First-principles data

polar orthorhombic (Pca21) HfO2 with Ga on 12.5% of the cation sites and Nb on 12.5% of the cation sites, stress-free, one quasi-random Hf24Ga4Nb4O64 cell, single domain, axis 1 the long one and 3 along the polarization as counted from fluorite
functional: DFT (LDA)
remark: not checked against measurements; uncertain, as one strain is very soft; functionals disagree widely
piezoelectric charge coefficient (d33): -2.1 pm/V

wurtzite Al0.75Sc0.25N with Zn on 8.33% of the cation sites and Ti on 8.33% of the cation sites, stress-free, one quasi-random Al28Sc12Ti4Zn4N48 cell, single domain
functional: DFT (LDA)
remark: the same calculation in r2SCAN+rVV10 missed its lab check
piezoelectric charge coefficient (d33): 29.1 pm/V
piezoelectric charge coefficient (d31): -10.5 pm/V
piezoelectric charge coefficient (d15): -2.7 pm/V
effective piezoelectric coefficient d33,f of a clamped film along c: 14.11 pm/V

polar orthorhombic (Pca21) Hf$_{0.5}$Zr$_{0.5}$O$_2$ with Ce on 25% of the cation sites, at zero stress, single quasirandom Hf$_{12}$Zr$_{12}$Ce$_8$O$_{64}$ supercell without domain walls, tensor axes: 1 long axis, 3 along P (P = 0 in fluorite)
functional: DFT (LDA)
remark: not checked against measurements; the polar phase is strongly distorted; functionals disagree widely
piezoelectric charge coefficient (d33): -2.4 pm/V
effective piezoelectric coefficient d33,f of a clamped film along c: -1.62 pm/V

wurtzite GaN with Sr on 25% of the cation sites and Ge on 25% of the cation sites, stress-free, one quasi-random Ga24Sr12Ge12N48 cell, single domain
functional: DFT-r2SCAN
remark: the same calculation in r2SCAN+rVV10 missed its lab check; the gap is narrow, which makes responses unsure
piezoelectric charge coefficient (d33): 4.6 pm/V
piezoelectric charge coefficient (d31): -1.7 pm/V
piezoelectric charge coefficient (d15): -1.8 pm/V
effective piezoelectric coefficient d33,f of a clamped film along c: 3.44 pm/V

Lu,Nb-codoped polar orthorhombic ZrO$_2$ (Pca2₁) with 3.12% Lu and 3.12% Nb on the cation sites, at zero stress, single quasirandom Zr$_{30}$LuNbO$_{64}$ supercell without domain walls, tensor axes: 1 long axis, 3 along P (P = 0 in fluorite)
functional: DFT-PBEsol
remark: not checked against measurements
piezoelectric charge coefficient (d33): -2.4 pm/V
piezoelectric charge coefficient (d31): -2.8 pm/V
piezoelectric charge coefficient (d32): -3.0 pm/V
piezoelectric charge coefficient (d15): -3.3 pm/V
piezoelectric charge coefficient (d24): 9.9 pm/V
effective piezoelectric coefficient d33,f of a clamped film along c: -4.33 pm/V

(Ca, Zr)-codoped w-AlN with Ca on 4.17% and Zr on 4.17% of cation sites, cell and ions relaxed to zero stress, one Al$_{44}$Ca$_2$Zr$_2$N$_{48}$ SQS cell, single ferroelectric domain
functional: r2SCAN+rVV10
remark: this method missed its lab check
piezoelectric charge coefficient (d33): 7.4 pm/V
piezoelectric charge coefficient (d31): -2.9 pm/V
piezoelectric charge coefficient (d15): -3.0 pm/V
effective piezoelectric coefficient d33,f of a clamped film along c: 5.28 pm/V

polar orthorhombic Hf$_{0.5}$Zr$_{0.5}$O$_2$ (space group 29) with cation-site Mn at 3.12% and compensating O vacancies on 1.56% of the O sublattice, at zero stress, single quasirandom Zr$_{16}$Hf$_{15}$MnO$_{63}$ supercell without domain walls, tensor axes: 1 long axis, 3 along P (P = 0 in fluorite)
functional: DFT-PBEsol
remark: not checked against measurements
piezoelectric charge coefficient (d33): -1.9 pm/V
piezoelectric charge coefficient (d31): -2.3 pm/V
piezoelectric charge coefficient (d32): -2.7 pm/V
piezoelectric charge coefficient (d15): -2.7 pm/V
piezoelectric charge coefficient (d24): 8.9 pm/V
effective piezoelectric coefficient d33,f of a clamped film along c: -3.52 pm/V

wurtzite GaN with Li on 12.5% of the cation sites and Nb on 12.5% of the cation sites, stress-free, one quasi-random Ga36Li6Nb6N48 cell, single domain
functional: DFT-HSE06
remark: the same calculation in r2SCAN+rVV10 missed its lab check; functionals disagree widely
piezoelectric charge coefficient (d33): -1.7 pm/V
effective piezoelectric coefficient d33,f of a clamped film along c: -2.48 pm/V

(Be, Sn)-codoped w-GaN with Be on 12.5% and Sn on 12.5% of cation sites, cell and ions relaxed to zero stress, one Ga$_{36}$Be$_6$Sn$_6$N$_{48}$ SQS cell, single ferroelectric domain
functional: DFT-PBEsol
remark: the same calculation in r2SCAN+rVV10 missed its lab check
piezoelectric charge coefficient (d33): 3.4 pm/V
piezoelectric charge coefficient (d31): -1.7 pm/V
piezoelectric charge coefficient (d15): -3.3 pm/V
effective piezoelectric coefficient d33,f of a clamped film along c: 2.49 pm/V

polar orthorhombic (Pca21) HfO2 with uncompensated vacancies on 6.25% of the O sites, stress-free, Hf32O60 cell, single domain, axis 1 the long one and 3 along the polarization as counted from fluorite
functional: DFT (LDA)
remark: not checked against measurements
piezoelectric charge coefficient (d33): -6.4 pm/V
piezoelectric charge coefficient (d31): -0.2 pm/V
piezoelectric charge coefficient (d32): -1.8 pm/V
piezoelectric charge coefficient (d15): -0.6 pm/V
piezoelectric charge coefficient (d24): 8.2 pm/V
effective piezoelectric coefficient d33,f of a clamped film along c: -7.14 pm/V

wurtzite AlN with 8.33% In on the cation sublattice, the In atoms occupying only every other basal plane, σ = 0, Al$_{44}$In$_4$N$_{48}$ supercell, monodomain
functional: DFT (LDA)
remark: the same calculation in r2SCAN+rVV10 missed its lab check
piezoelectric charge coefficient (d33): 5.7 pm/V
piezoelectric charge coefficient (d31): -2.5 pm/V
piezoelectric charge coefficient (d15): -3.6 pm/V
effective piezoelectric coefficient d33,f of a clamped film along c: 4.20 pm/V

(Zn, Sn)-codoped w-AlN with Zn on 12.5% and Sn on 12.5% of cation sites, cell and ions relaxed to zero stress, one Al$_{36}$Zn$_6$Sn$_6$N$_{48}$ SQS cell, single ferroelectric domain
functional: r2SCAN+rVV10
remark: this method missed its lab check
piezoelectric charge coefficient (d33): 5.8 pm/V
piezoelectric charge coefficient (d31): -2.5 pm/V
piezoelectric charge coefficient (d15): -3.7 pm/V
effective piezoelectric coefficient d33,f of a clamped film along c: 4.24 pm/V

wurtzite Al0.75Sc0.25N with Y on 4.17% of the cation sites, stress-free, one quasi-random Al34Sc12Y2N48 cell, single domain
functional: DFT-HSE06
remark: the same calculation in r2SCAN+rVV10 missed its lab check
piezoelectric charge coefficient (d33): 16.1 pm/V
piezoelectric charge coefficient (d31): -6.0 pm/V
piezoelectric charge coefficient (d15): -2.8 pm/V
effective piezoelectric coefficient d33,f of a clamped film along c: 9.57 pm/V

wurtzite AlN with Ga on 8.33% of the cation sites and Lu on 8.33% of the cation sites, stress-free, one quasi-random Al40Ga4Lu4N48 cell, single domain
functional: DFT-PBEsol
remark: the same calculation in r2SCAN+rVV10 missed its lab check
piezoelectric charge coefficient (d33): 7.3 pm/V
piezoelectric charge coefficient (d31): -3.0 pm/V
piezoelectric charge coefficient (d15): -3.5 pm/V
effective piezoelectric coefficient d33,f of a clamped film along c: 5.13 pm/V

polar orthorhombic ZrO$_2$ (space group 29) with cation-site Pb at 3.12% and compensating O vacancies on 1.56% of the O sublattice, at zero stress, single quasirandom Zr$_{31}$PbO$_{63}$ supercell without domain walls, tensor axes: 1 long axis, 3 along P (P = 0 in fluorite)
functional: DFT (LDA)
remark: not checked against measurements
piezoelectric charge coefficient (d33): -3.4 pm/V
piezoelectric charge coefficient (d31): -0.6 pm/V
piezoelectric charge coefficient (d32): -3.8 pm/V
piezoelectric charge coefficient (d15): -1.9 pm/V
piezoelectric charge coefficient (d24): 9.0 pm/V
effective piezoelectric coefficient d33,f of a clamped film along c: -4.89 pm/V

(Zn, Ta)-codoped w-GaN with Zn on 16.7% and Ta on 8.33% of cation sites, cell and ions relaxed to zero stress, one Ga$_{36}$Zn$_8$Ta$_4$N$_{48}$ SQS cell, single ferroelectric domain
functional: DFT-HSE06
remark: the same calculation in r2SCAN+rVV10 missed its lab check
piezoelectric charge coefficient (d33): 3.4 pm/V
piezoelectric charge coefficient (d31): -1.5 pm/V
piezoelectric charge coefficient (d15): -2.6 pm/V
effective piezoelectric coefficient d33,f of a clamped film along c: 2.51 pm/V

wurtzite GaN with Zn on 12.5% of the cation sites and Hf on 12.5% of the cation sites, stress-free, one quasi-random Ga36Zn6Hf6N48 cell, single domain
functional: DFT-r2SCAN
remark: the same calculation in r2SCAN+rVV10 missed its lab check
piezoelectric charge coefficient (d33): 6.8 pm/V
piezoelectric charge coefficient (d31): -2.9 pm/V
piezoelectric charge coefficient (d15): -3.0 pm/V
effective piezoelectric coefficient d33,f of a clamped film along c: 4.64 pm/V

polar orthorhombic ZrO$_2$ (space group 29) with cation-site Y at 18.8% and compensating O vacancies on 4.69% of the O sublattice, at zero stress, single quasirandom Zr$_{26}$Y$_6$O$_{61}$ supercell without domain walls, tensor axes: 1 long axis, 3 along P (P = 0 in fluorite)
functional: DFT-HSE06
remark: not checked against measurements; the polar phase is strongly distorted; a more distorted form of the stress-free polar phase is lower
piezoelectric charge coefficient (d33): 0.3 pm/V
piezoelectric charge coefficient (d31): 2.2 pm/V
piezoelectric charge coefficient (d32): -1.3 pm/V
piezoelectric charge coefficient (d15): 3.8 pm/V
piezoelectric charge coefficient (d24): 12.0 pm/V
effective piezoelectric coefficient d33,f of a clamped film along c: 0.31 pm/V

wurtzite GaN doped with 16.7% Sb on the cation sites, cell and ions relaxed to zero stress, one Ga$_{40}$Sb$_8$N$_{48}$ SQS cell, single ferroelectric domain
functional: DFT-r2SCAN
remark: the same calculation in r2SCAN+rVV10 missed its lab check; the gap is narrow, which makes responses unsure
piezoelectric charge coefficient (d33): 0.5 pm/V
piezoelectric charge coefficient (d31): -0.1 pm/V
piezoelectric charge coefficient (d15): -3.2 pm/V
effective piezoelectric coefficient d33,f of a clamped film along c: 0.41 pm/V

wurtzite GaN with Sr on 25% of the cation sites and Hf on 25% of the cation sites, stress-free, one quasi-random Ga24Sr12Hf12N48 cell, single domain
functional: r2SCAN+rVV10
remark: this method missed its lab check; uncertain, as one strain is very soft
piezoelectric charge coefficient (d33): 20.6 pm/V
piezoelectric charge coefficient (d31): -7.1 pm/V
piezoelectric charge coefficient (d15): -5.5 pm/V

Ta- and N-doped o-HfO$_2$ (Pca2₁), Ta on 3.12% of cation sites and N on 1.56% of anion sites, at zero stress, single quasirandom Hf$_{31}$TaO$_{63}$N supercell without domain walls, tensor axes: 1 long axis, 3 along P (P = 0 in fluorite)
functional: r2SCAN+rVV10
remark: not checked against measurements
piezoelectric charge coefficient (d33): -1.9 pm/V
piezoelectric charge coefficient (d31): -2.8 pm/V
piezoelectric charge coefficient (d32): -1.9 pm/V
piezoelectric charge coefficient (d15): -2.7 pm/V
piezoelectric charge coefficient (d24): 6.7 pm/V
effective piezoelectric coefficient d33,f of a clamped film along c: -3.30 pm/V

ZrO$_2$ in the polar orthorhombic Pca2_1 structure with Gd replacing 6.25% and Si replacing 3.12% of the cations, charge-balanced by vacancies on 1.56% of the O sites, at zero stress, single quasirandom Zr$_{29}$Gd$_2$SiO$_{63}$ supercell without domain walls, tensor axes: 1 long axis, 3 along P (P = 0 in fluorite)
functional: DFT-PBEsol
remark: not checked against measurements; functionals disagree widely
piezoelectric charge coefficient (d33): -0.6 pm/V
effective piezoelectric coefficient d33,f of a clamped film along c: -1.28 pm/V

polar orthorhombic (Pca21) ZrO2 with Ta on 6.25% of the cation sites and N on 3.12% of the anion sites, stress-free, one quasi-random Zr30Ta2O62N2 cell, single domain, axis 1 the long one and 3 along the polarization as counted from fluorite
functional: DFT (LDA)
remark: not checked against measurements
piezoelectric charge coefficient (d33): -2.9 pm/V
piezoelectric charge coefficient (d31): -1.2 pm/V
piezoelectric charge coefficient (d32): -2.9 pm/V
piezoelectric charge coefficient (d15): -2.6 pm/V
piezoelectric charge coefficient (d24): 9.4 pm/V
effective piezoelectric coefficient d33,f of a clamped film along c: -4.38 pm/V

(Ca, Zr)-codoped w-GaN with Ca on 25% and Zr on 25% of cation sites, cell and ions relaxed to zero stress, one Ga$_{24}$Ca$_{12}$Zr$_{12}$N$_{48}$ SQS cell, single ferroelectric domain
functional: DFT-r2SCAN
remark: the same calculation in r2SCAN+rVV10 missed its lab check
piezoelectric charge coefficient (d33): 28.8 pm/V
piezoelectric charge coefficient (d31): -10.7 pm/V
piezoelectric charge coefficient (d15): -3.9 pm/V
effective piezoelectric coefficient d33,f of a clamped film along c: 13.68 pm/V

polar orthorhombic ZrO$_2$ (space group 29) with cation-site Sm at 6.25% and compensating O vacancies on 1.56% of the O sublattice, at zero stress, single quasirandom Zr$_{30}$Sm$_2$O$_{63}$ supercell without domain walls, tensor axes: 1 long axis, 3 along P (P = 0 in fluorite)
functional: DFT-PBEsol
remark: not checked against measurements
piezoelectric charge coefficient (d33): -2.9 pm/V
piezoelectric charge coefficient (d31): -1.4 pm/V
piezoelectric charge coefficient (d32): -3.4 pm/V
piezoelectric charge coefficient (d15): -2.9 pm/V
piezoelectric charge coefficient (d24): 9.9 pm/V
effective piezoelectric coefficient d33,f of a clamped film along c: -4.49 pm/V

Y,Ta-codoped polar orthorhombic HfO$_2$ (Pca2₁) with 6.25% Y and 6.25% Ta on the cation sites, at zero stress, single quasirandom Hf$_{28}$Y$_2$Ta$_2$O$_{64}$ supercell without domain walls, tensor axes: 1 long axis, 3 along P (P = 0 in fluorite)
functional: DFT-PBEsol
remark: not checked against measurements
piezoelectric charge coefficient (d33): -2.1 pm/V
piezoelectric charge coefficient (d31): -2.8 pm/V
piezoelectric charge coefficient (d32): -1.8 pm/V
piezoelectric charge coefficient (d15): -2.5 pm/V
piezoelectric charge coefficient (d24): 8.0 pm/V
effective piezoelectric coefficient d33,f of a clamped film along c: -3.60 pm/V

wurtzite BeO with Mg on 50% of the cation sites, stress-free, one quasi-random Be24Mg24O48 cell, single domain
functional: DFT-HSE06
remark: not checked against measurements
piezoelectric charge coefficient (d33): 22.6 pm/V
piezoelectric charge coefficient (d31): -9.0 pm/V
piezoelectric charge coefficient (d15): -2.1 pm/V
effective piezoelectric coefficient d33,f of a clamped film along c: 11.70 pm/V

Gd,Ta-codoped polar orthorhombic ZrO$_2$ (Pca2₁) with 3.12% Gd and 3.12% Ta on the cation sites, at zero stress, single quasirandom Zr$_{30}$GdTaO$_{64}$ supercell without domain walls, tensor axes: 1 long axis, 3 along P (P = 0 in fluorite)
functional: r2SCAN+rVV10
remark: not checked against measurements
piezoelectric charge coefficient (d33): -2.8 pm/V
piezoelectric charge coefficient (d31): -2.9 pm/V
piezoelectric charge coefficient (d32): -3.0 pm/V
piezoelectric charge coefficient (d15): -3.0 pm/V
piezoelectric charge coefficient (d24): 8.7 pm/V
effective piezoelectric coefficient d33,f of a clamped film along c: -4.72 pm/V

wurtzite AlN doped with 16.7% Fe on the cation sites, cell and ions relaxed to zero stress, one Al$_{40}$Fe$_8$N$_{48}$ SQS cell, single ferroelectric domain
functional: DFT-r2SCAN
remark: the same calculation in r2SCAN+rVV10 missed its lab check; an electronic state is unsure
piezoelectric charge coefficient (d33): 5.2 pm/V
piezoelectric charge coefficient (d31): -2.2 pm/V
piezoelectric charge coefficient (d15): -2.2 pm/V
effective piezoelectric coefficient d33,f of a clamped film along c: 3.77 pm/V

polar orthorhombic ZrO$_2$ (space group 29) with cation-site Ca at 3.12% and compensating O vacancies on 1.56% of the O sublattice, at zero stress, single quasirandom Zr$_{31}$CaO$_{63}$ supercell without domain walls, tensor axes: 1 long axis, 3 along P (P = 0 in fluorite)
functional: DFT-r2SCAN
remark: not checked against measurements
piezoelectric charge coefficient (d33): -1.5 pm/V
piezoelectric charge coefficient (d31): -2.9 pm/V
piezoelectric charge coefficient (d32): -3.4 pm/V
piezoelectric charge coefficient (d15): -3.4 pm/V
piezoelectric charge coefficient (d24): 8.5 pm/V
effective piezoelectric coefficient d33,f of a clamped film along c: -3.45 pm/V

wurtzite AlN doped with 33.3% Sc on the cation sites, cell and ions relaxed to zero stress, one Al$_{32}$Sc$_{16}$N$_{48}$ SQS cell, single ferroelectric domain
functional: DFT-HSE06
piezoelectric charge coefficient (d33): 22.6 pm/V
piezoelectric charge coefficient (d31): -8.1 pm/V
piezoelectric charge coefficient (d15): -2.2 pm/V
effective piezoelectric coefficient d33,f of a clamped film along c: 12.17 pm/V

wurtzite AlN doped with 41.7% Gd on the cation sites, cell and ions relaxed to zero stress, one Al$_{28}$Gd$_{20}$N$_{48}$ SQS cell, single ferroelectric domain
functional: DFT (LDA)
remark: the same calculation in r2SCAN+rVV10 missed its lab check
piezoelectric charge coefficient (d33): 22.5 pm/V
piezoelectric charge coefficient (d31): -10.3 pm/V
piezoelectric charge coefficient (d15): -7.8 pm/V
effective piezoelectric coefficient d33,f of a clamped film along c: 10.04 pm/V